We ran rev-vdW-DF2//r²SCAN+rVV10 on HfCp(NMe2)3 adsorbed on hydroxylated bixbyite In2O3(111), with 3.4 bridging OH per nm² (not dissociated, surface concentration 0.56E14 cm-2) (remark: not checked against measurements; a bond of the surface opens) and found that its adsorption energy (negative if bound) is -1.07 eV. When the aqueous conversion of [Zn(C2H2N3)(C2H3N3)(H2O)4]⁺ (octahedral, singlet, ligand bound by 2 ring N, protonated at ring N) to [Zn(C2H2N3)(C2H3N3)(H2O)3]⁺ (trigonal bipyramidal, singlet, ligand bound by 2 ring N, protonated at ring N) (balanced by liquid water; ligand, in any protonation state: 1,2,4-triazole) is calculated with r²SCAN-D4/SMD//B3LYP-D4 with no outer waters (remark: not checked against measurements), the standard Gibbs energy change at 25 °C is -1.9 kJ/mol. When O_i near the SiO$_{2}$/Si-strained Si$_{0.75}$Ge$_{0.25}$(001) interface (in Si$_{0.75}$Ge$_{0.25}$, 0.1 Å from interface 1, bonds to 2 Si in charge state 0, to 2 Si in charge state -2) is calculated with DFT-HSE06 (remark: one site in one model; one charge is only metastable; its rebonding leaves an atom further out short of a bond; this method missed its lab check; includes rebonding), the mass-weighted displacement ΔQ between the charge states (0/-2) is 13.1 amu^½ Å. We ran PBEsol on rescaled r²SCAN geometries on the Ti-H pair (Ti on Al's site and interstitial H) in RuAl (Pm$\bar{3}$m) (isostructural with CsCl, 108 atomic sites per supercell) (remark: not checked against measurements; only an order of magnitude, with no vibrational entropy) and found that its log10 of the equilibrium pairing constant (the pairs' concentration over the product of the lone atoms', all per host atom, in dilute solution at 100 °C) is 2.6 and its log10 of the equilibrium pairing constant (the pairs' concentration over the product of the lone atoms', all per host atom, in dilute solution at 400 °C) is 1.7.